Calculations on ordered Zr0.5Hf0.5O2 [P-3m1, no. 164] with PBE+D3(BJ) yield a formation energy of -3.3 eV per atom.